## CsLi$_2$Bi [P6$_3$/mmc, #194]
r²SCAN+rVV10 results
modulus of rigidity (G): 11 GPa
modulus of elasticity in tension: 26 GPa

## Nb5WOs2 [P-4m2]
r²SCAN results
modulus of rigidity (G): 116 GPa
modulus of elasticity in tension: 303 GPa

## CdBe4Te5 [Pmn21]
r²SCAN+rVV10 results
modulus of rigidity (G): 33 GPa
modulus of elasticity in tension: 82 GPa

## GeSbTe$_2$I [R-3m, #166]
r²SCAN+rVV10 results
modulus of rigidity (G): 17 GPa
modulus of elasticity in tension: 42 GPa